First-principles data

* Ca2LaTaO6 (R-3, rhombohedral), -1.6% biaxial strain in the (0001) plane: r2SCAN low-frequency dielectric constant 28.2; vs expt.: unstrained Ca(La0.5Ta0.5)O3 (alloy, perovskite, P21/c): static permittivity = 23 (ceramic, microwave frequency)